First-principles data

WHfTe₃S (Cm) by BEEF-vdW (remark: doubtful: the cell and its end members may not have kept one structure) → enthalpy of mixing ΔH_mix from the Cm end members WHfTe₄ and WHfS₄ 23.19 meV atom⁻¹
WHfTe₂S₂ (Cm) by BEEF-vdW (remark: doubtful: the cell and its end members may not have kept one structure) → enthalpy of mixing ΔH_mix from the Cm end members WHfTe₄ and WHfS₄ -8.093 meV atom⁻¹